- SrNiTeO6 (space group P312), element: Li: r2SCAN+U average voltage V_ave on Li uptake 3.56 V, gravimetric capacity when filled with Li 71 mAh/g
- CoGeF₈ (space group Imm2), element: Li: r²SCAN average voltage V_ave on Li uptake 6.45 V, gravimetric capacity when filled with Li 92 mAh/g
- vanadyl arsenate (VO(AsO₄)) (space group P4/n), element: Li: r2SCAN+U+rVV10 average voltage V_ave on Li uptake 3.56 V, gravimetric capacity when filled with Li 126 mAh/g
- NiCo₃ScO₈ (space group C2/m), element: Li: r2SCAN+U average voltage V_ave on Li uptake 4.13 V, gravimetric capacity when filled with Li 65 mAh/g
- CuFeF₆ (space group P4₂nm), element: Li: r²SCAN average voltage V_ave on Li uptake 5.29 V, gravimetric capacity when filled with Li 112 mAh/g
- CuMnF₆ (space group P1̄), element: Li: r²SCAN average voltage V_ave on Li uptake 4.27 V, gravimetric capacity when filled with Li 112 mAh/g
- NiAlF₆ (space group R3̄), element: Li: r2SCAN+U average voltage V_ave on Li uptake 6.05 V, gravimetric capacity when filled with Li 130 mAh/g
- CaCoF₆ (space group R3̄), element: Li: r2SCAN+U average voltage V_ave on Li uptake 5.88 V, gravimetric capacity when filled with Li 122 mAh/g
- aluminium vanadate (AlVO₄) (space group P1̄), element: Li: r²SCAN average voltage V_ave on Li uptake 1.75 V, gravimetric capacity when filled with Li 62 mAh/g
- CuAsO4 (space group C2/c), element: Li: r²SCAN average voltage V_ave on Li uptake 4.43 V, gravimetric capacity when filled with Li 128 mAh/g
- VP₂O₇ (space group C2), element: Li: r2SCAN+U average voltage V_ave on Li uptake 3.92 V, gravimetric capacity when filled with Li 116 mAh/g
- LiTi₂O₄ (space group Imm2), element: Li: r²SCAN average voltage V_ave on Li uptake 1.53 V